BeZnO₂ (beryllium zinc oxide) (#122), V_O (q = 0), 32-atom supercell / PBE / maximum atomic displacement in the host lattice 0.329 Å
lanthanum oxyiodide (#129), Hᵢ (q = 0), 24-atom supercell / PBE+D3(BJ) / maximum atomic displacement in the host lattice 0.197 Å
ZnSiN2 (R3m), neutral N vacancy (next to 1 Si), 28-atom cell / PBE / maximum atomic displacement in the host lattice 0.276 Å
titanium dioxide (#62), Oᵢ (q = 0), 24-atom supercell / PBE / maximum atomic displacement in the host lattice 0.656 Å
Ga4Se3S (P3m1), neutral H interstitial, 32-atom cell / PBE+D3(BJ) / maximum atomic displacement in the host lattice 0.534 Å
WRu3O8 (Pmmm), neutral O vacancy (site 4 of 4), 24-atom cell / r2SCAN (remark: doubtful: the cells may differ in a second way, such as a distortion that only some of them made, so their differences needn't come from the stated change) / maximum atomic displacement in the host lattice 0.308 Å
InAlO₃ (indium aluminum oxide) (#194), Oᵢ (q = 0), 30-atom supercell / PBEsol / maximum atomic displacement in the host lattice 0.750 Å
As₆In₇Sb (#119), Cuᵢ (q = 0), 28-atom supercell / r2SCAN / maximum atomic displacement in the host lattice 0.164 Å
Pt₃Ni₅Si₈ (platinum nickel silicide) (#6), Siᵢ (q = 0), 32-atom supercell / PBE / maximum atomic displacement in the host lattice 1.724 Å
Ta₃NbS₈ (tantalum niobium sulfide) (#25), Nᵢ (q = 0), 24-atom supercell / PBE+D3(BJ) / maximum atomic displacement in the host lattice 0.738 Å
In₃AlO₆ (indium aluminum oxide) (#146), Cuᵢ (q = 0), 40-atom supercell / PBE / maximum atomic displacement in the host lattice 0.321 Å
HfTe2 (P-3m1), neutral Te interstitial, 27-atom cell / PBE+D3(BJ) (remark: doubtful: the result may have an error that comes from the set-up or the analysis) / maximum atomic displacement in the host lattice 2.304 Å